* CH3OH* dissociation into CH3* and OH* on Rh(111) with 9.9 preadsorbed CO per nm², surface cell area 1.01 nm²: harmonic transition-state theory on rev-vdW-DF2 (remark: this method missed its lab check on clean surfaces' barriers; the barrier may be too high, as the path starts above the reactants' lowest state) log10 of the forward rate constant in s⁻¹ (200 °C) -8.1, log10 of the forward rate constant in s⁻¹ (300 °C) -4.3, log10 of the forward rate constant in s⁻¹ (400 °C) -1.7, log10 of the backward rate constant in s⁻¹ (300 °C, per site at unit coverages) 0.9, log10 of the reaction probability per collision from the gas (300 °C, if the layer doesn't block it) -15.6
* Rh(C2H4)2(ads) → Rh(C2H4)(ads) + C2H4(ads) on RhSi(011) with Si termination, MnP structure type, axes b < a < c: harmonic transition-state theory on optB88-vdW//rev-vdW-DF2 (remark: the same calculation in rev-vdW-DF2 missed its lab check on barriers) log10 of the forward rate constant in s⁻¹ (200 °C) 4.5, log10 of the forward rate constant in s⁻¹ (300 °C) 6.1, log10 of the forward rate constant in s⁻¹ (400 °C) 7.3, log10 of the backward rate constant in s⁻¹ (300 °C, per site at unit coverages) 5.6
* surface step Mo(CH2CHCHCH2)* + O* → Mo* + CH2CHCH(CH2)O* on a Mo(110) surface: harmonic transition-state theory on r2SCAN+rVV10//rev-vdW-DF2 (remark: the same calculation in rev-vdW-DF2 missed its lab check on barriers; the path may rise further; a much lower path may exist; only an estimate, as no saddle converged) log10 of the forward rate constant in s⁻¹ (200 °C, per site at unit coverages) -19.9, log10 of the forward rate constant in s⁻¹ (300 °C, per site at unit coverages) -14.2, log10 of the forward rate constant in s⁻¹ (400 °C, per site at unit coverages) -10.1, log10 of the backward rate constant in s⁻¹ (300 °C, per site at unit coverages) 4.0
* reaction Co(Me-amd)2* → Co(Me-amd)* + Me-amd* on Si-terminated CoSi2(111), Me-amd: N,N'-dimethylacetamidinate: harmonic transition-state theory on r2SCAN+rVV10//rev-vdW-DF2 (remark: the same calculation in rev-vdW-DF2 missed its lab check on barriers; may be bound too weakly, as this method favours another spin; no saddle, as the path falls straight to the products) log10 of the forward rate constant in s⁻¹ (200 °C) 12.0, log10 of the forward rate constant in s⁻¹ (300 °C) 11.9, log10 of the forward rate constant in s⁻¹ (400 °C) 11.9, log10 of the backward rate constant in s⁻¹ (300 °C, per site at unit coverages) 1.4, log10 of the reaction probability per collision from the gas (300 °C) 0.0
* surface dissociation step AlFI2* + * → AlI2* + F* on Al/Ni-terminated NiAl(110): harmonic transition-state theory on optB88-vdW//rev-vdW-DF2 (remark: the same calculation in rev-vdW-DF2 missed its lab check on barriers; a bond is so stretched that an adsorbate may be little more than its pieces) log10 of the forward rate constant in s⁻¹ (200 °C) 5.4, log10 of the forward rate constant in s⁻¹ (300 °C) 6.7, log10 of the forward rate constant in s⁻¹ (400 °C) 7.7
* TiI3* dissociation into TiI2* and I* on the Si-terminated C49-TiSi2(021) surface (a < c < b): harmonic transition-state theory on rev-vdW-DF2 (remark: this method missed its lab check on barriers) log10 of the forward rate constant in s⁻¹ (200 °C) 9.9, log10 of the forward rate constant in s⁻¹ (300 °C) 10.4, log10 of the forward rate constant in s⁻¹ (400 °C) 10.7, log10 of the backward rate constant in s⁻¹ (300 °C, per site at unit coverages) 7.1
* hydrogen transfer from adsorbed CHNH to the N-terminated ε-TaN(10-11) surface to form adsorbed CNH: harmonic transition-state theory on r2SCAN+rVV10//rev-vdW-DF2 (remark: the same calculation in rev-vdW-DF2 missed its lab check on barriers) log10 of the forward rate constant in s⁻¹ (200 °C) -3.3, log10 of the forward rate constant in s⁻¹ (300 °C) -0.3, log10 of the forward rate constant in s⁻¹ (400 °C) 1.8, log10 of the backward rate constant in s⁻¹ (300 °C, per site at unit coverages) 1.1
* dissociation step *CC(O)O → *CO2 + *C on the (211) facet of Ir: harmonic transition-state theory on r2SCAN+rVV10//rev-vdW-DF2 (remark: the same calculation in rev-vdW-DF2 missed its lab check on barriers) log10 of the forward rate constant in s⁻¹ (200 °C) 2.5, log10 of the forward rate constant in s⁻¹ (300 °C) 4.6, log10 of the forward rate constant in s⁻¹ (400 °C) 6.0, log10 of the backward rate constant in s⁻¹ (300 °C, per site at unit coverages) 3.4
* the reaction CH2NH* → CHNH* + H* on Cu(111): harmonic transition-state theory on r2SCAN+rVV10//rev-vdW-DF2 (remark: the same calculation in rev-vdW-DF2 missed its lab check on barriers) log10 of the forward rate constant in s⁻¹ (200 °C) 3.0, log10 of the forward rate constant in s⁻¹ (300 °C) 4.6, log10 of the forward rate constant in s⁻¹ (400 °C) 5.7, log10 of the backward rate constant in s⁻¹ (300 °C, per site at unit coverages) 6.2, log10 of the reaction probability per collision from the gas (300 °C) -3.9
* reaction Ru(chd)(CO)3* → Ru(CO)3* + chd* on Ru(0001) precovered with 1.3 chd per nm², 1.59 nm² cell, chd: 1,3-cyclohexadiene: harmonic transition-state theory on r2SCAN+rVV10//rev-vdW-DF2 (remark: the same calculation in rev-vdW-DF2 missed its lab check on clean surfaces' barriers; the search may have missed a lower arrangement of the layer; may be too fast, as any rise to the separated fragments isn't counted) log10 of the forward rate constant in s⁻¹ (200 °C) 1.8, log10 of the forward rate constant in s⁻¹ (300 °C) 4.0, log10 of the forward rate constant in s⁻¹ (400 °C) 5.6, log10 of the reaction probability per collision from the gas (300 °C, if the layer doesn't block it) 0.0
* C2H6* → 2 CH3* on Al-terminated RuAl(100): harmonic transition-state theory on RPBE//rev-vdW-DF2 log10 of the forward rate constant in s⁻¹ (200 °C) -11.7, log10 of the forward rate constant in s⁻¹ (300 °C) -7.3, log10 of the forward rate constant in s⁻¹ (400 °C) -4.2, log10 of the backward rate constant in s⁻¹ (300 °C, per site at unit coverages) -10.0, log10 of the reaction probability per collision from the gas (300 °C) -21.9
* elementary step Mo(OH)Cl4* + * → MoOCl4* + H* on tetragonal MoSi2(112) with Si termination: harmonic transition-state theory on r2SCAN+rVV10//rev-vdW-DF2 (remark: the same calculation in rev-vdW-DF2 missed its lab check on barriers) log10 of the forward rate constant in s⁻¹ (200 °C) -0.7, log10 of the forward rate constant in s⁻¹ (300 °C) 1.7, log10 of the forward rate constant in s⁻¹ (400 °C) 3.4
* reaction Al(N(CH3)2)(Cp)* → Al(Cp)* + N(CH3)2* on Al-terminated γ-TiAl(110): harmonic transition-state theory on rev-vdW-DF2 (remark: this method missed its lab check on barriers) log10 of the forward rate constant in s⁻¹ (200 °C) 3.7, log10 of the forward rate constant in s⁻¹ (300 °C) 5.4, log10 of the forward rate constant in s⁻¹ (400 °C) 6.6, log10 of the backward rate constant in s⁻¹ (300 °C, per site at unit coverages) 7.5
* the reaction CH2CN* → CH2* + CN* on Si-terminated NiSi2(111): harmonic transition-state theory on RPBE//rev-vdW-DF2 log10 of the forward rate constant in s⁻¹ (200 °C) -6.6, log10 of the forward rate constant in s⁻¹ (300 °C) -3.3, log10 of the forward rate constant in s⁻¹ (400 °C) -0.9, log10 of the backward rate constant in s⁻¹ (300 °C, per site at unit coverages) 0.5
* the reaction Si2* → 2 Si* on Si-terminated PtSi(011) (axes b < a < c): harmonic transition-state theory on optB88-vdW//rev-vdW-DF2 (remark: the same calculation in rev-vdW-DF2 missed its lab check on barriers) log10 of the forward rate constant in s⁻¹ (200 °C) 6.8, log10 of the forward rate constant in s⁻¹ (300 °C) 7.9, log10 of the forward rate constant in s⁻¹ (400 °C) 8.6, log10 of the backward rate constant in s⁻¹ (300 °C, per site at unit coverages) 10.1
* elementary step Al(N(CH3)2)3* + TaCl5* → Al(N(CH3)2)3Cl* + TaCl4* over Al3Ta(110) with Al termination: harmonic transition-state theory on RPBE//rev-vdW-DF2 log10 of the forward rate constant in s⁻¹ (200 °C, per site at unit coverages) -0.4, log10 of the forward rate constant in s⁻¹ (300 °C, per site at unit coverages) 2.0, log10 of the forward rate constant in s⁻¹ (400 °C, per site at unit coverages) 3.7
* the reaction Si2H6* → SiH3SiH2* + H* on Si-terminated ZrSi2(021) (axes c < a < b): harmonic transition-state theory on RPBE//rev-vdW-DF2 (remark: a pose with a barely broken bond is lower; the reactant is unbound in this method, so this means little) log10 of the forward rate constant in s⁻¹ (200 °C) 12.1, log10 of the forward rate constant in s⁻¹ (300 °C) 12.2, log10 of the forward rate constant in s⁻¹ (400 °C) 12.2
* CH3C* → CH2C* + H* on the Si-terminated Mo3Si(110) surface: harmonic transition-state theory on r2SCAN+rVV10//rev-vdW-DF2 (remark: the same calculation in rev-vdW-DF2 missed its lab check on barriers) log10 of the forward rate constant in s⁻¹ (200 °C) 7.4, log10 of the forward rate constant in s⁻¹ (300 °C) 8.2, log10 of the forward rate constant in s⁻¹ (400 °C) 8.8, log10 of the backward rate constant in s⁻¹ (300 °C, per site at unit coverages) 10.7
* *MoO2(NH3)Cl → *MoO2Cl + *NH3 on β-Mo2N(001) (Mo/N-terminated): harmonic transition-state theory on r2SCAN+rVV10//rev-vdW-DF2 (remark: the same calculation in rev-vdW-DF2 missed its lab check on barriers; DFT didn't follow the whole path) log10 of the forward rate constant in s⁻¹ (200 °C) 11.4, log10 of the forward rate constant in s⁻¹ (300 °C) 11.5, log10 of the forward rate constant in s⁻¹ (400 °C) 11.7
* the reaction SiHN(C(CH3)(NCH3))(CH3)* → Me-amd* + SiH* on Ni/Si-terminated NiSi(111), Me-amd: N,N'-dimethylacetamidinate: harmonic transition-state theory on RPBE//rev-vdW-DF2 (remark: the surface itself rearranges; the saddle has no imaginary mode on a rigid slab) log10 of the forward rate constant in s⁻¹ (200 °C) 13.0, log10 of the forward rate constant in s⁻¹ (300 °C) 13.1, log10 of the forward rate constant in s⁻¹ (400 °C) 13.1
* the reaction Al(iPr-amd)(CH3)2* → Al(iPr-amd)(CH3)* + CH3* on Al/Co-terminated CoAl(110), iPr-amd: N,N'-diisopropylacetamidinate: harmonic transition-state theory on optB88-vdW//rev-vdW-DF2 (remark: the same calculation in rev-vdW-DF2 missed its lab check on barriers) log10 of the forward rate constant in s⁻¹ (200 °C) 11.2, log10 of the forward rate constant in s⁻¹ (300 °C) 11.4, log10 of the forward rate constant in s⁻¹ (400 °C) 11.6, log10 of the backward rate constant in s⁻¹ (300 °C, per site at unit coverages) 3.6, log10 of the reaction probability per collision from the gas (300 °C) 0.0
* surface dissociation step AlF2I* + * → AlF2* + I* on Al/Ir-terminated IrAl(110): harmonic transition-state theory on optB88-vdW//rev-vdW-DF2 (remark: the same calculation in rev-vdW-DF2 missed its lab check on barriers; a pose with a barely broken bond is lower; DFT didn't follow the whole path) log10 of the forward rate constant in s⁻¹ (200 °C) 11.9, log10 of the forward rate constant in s⁻¹ (300 °C) 12.0, log10 of the forward rate constant in s⁻¹ (400 °C) 12.1
* fragmentation of surface-bound SiO into adsorbed O and Si atoms on the Si-terminated (011) facet of IrSi (Miller indices for b < a < c): harmonic transition-state theory on rev-vdW-DF2 (remark: this method missed its lab check on barriers) log10 of the forward rate constant in s⁻¹ (200 °C) -4.3, log10 of the forward rate constant in s⁻¹ (300 °C) -1.3, log10 of the forward rate constant in s⁻¹ (400 °C) 0.8, log10 of the backward rate constant in s⁻¹ (300 °C, per site at unit coverages) 10.1, log10 of the reaction probability per collision from the gas (300 °C) 0.0
* the reaction NH* + O* → OH* + N* on Ru/Si-terminated CsCl-type RuSi(110): harmonic transition-state theory on r2SCAN+rVV10//rev-vdW-DF2 (remark: the same calculation in rev-vdW-DF2 missed its lab check on barriers) log10 of the forward rate constant in s⁻¹ (200 °C, per site at unit coverages) -1.0, log10 of the forward rate constant in s⁻¹ (300 °C, per site at unit coverages) 1.5, log10 of the forward rate constant in s⁻¹ (400 °C, per site at unit coverages) 3.3, log10 of the backward rate constant in s⁻¹ (300 °C, per site at unit coverages) 7.7
* W(CH2)(CH3)(ads) → W(CH3)(ads) + CH2(ads) on W(110): harmonic transition-state theory on optB88-vdW//rev-vdW-DF2 (remark: the same calculation in rev-vdW-DF2 missed its lab check on barriers) log10 of the forward rate constant in s⁻¹ (200 °C) 8.9, log10 of the forward rate constant in s⁻¹ (300 °C) 9.9, log10 of the forward rate constant in s⁻¹ (400 °C) 10.6, log10 of the backward rate constant in s⁻¹ (300 °C, per site at unit coverages) 8.0
* reaction Cu(hfac)2* → Cu(hfac)* + hfac* on Al-terminated θ-CuAl2(001) precovered with 2.7 CH3 per nm², 1.83 nm² cell, hfac: hexafluoroacetylacetonate: harmonic transition-state theory on RPBE//rev-vdW-DF2 (remark: the surface itself rearranges; it may split as it lands; the saddle has no imaginary mode on a rigid slab; may be too fast, as any rise to the separated fragments isn't counted) log10 of the forward rate constant in s⁻¹ (200 °C) 11.2, log10 of the forward rate constant in s⁻¹ (300 °C) 11.4, log10 of the forward rate constant in s⁻¹ (400 °C) 11.6
* Al(C2H5)Cl2(a) → AlCl2(a) + C2H5(a), Al3Sc(111), Al/Sc termination: harmonic transition-state theory on RPBE//rev-vdW-DF2 log10 of the forward rate constant in s⁻¹ (200 °C) 2.8, log10 of the forward rate constant in s⁻¹ (300 °C) 4.4, log10 of the forward rate constant in s⁻¹ (400 °C) 5.5, log10 of the backward rate constant in s⁻¹ (300 °C, per site at unit coverages) 6.6, log10 of the reaction probability per collision from the gas (300 °C) -7.0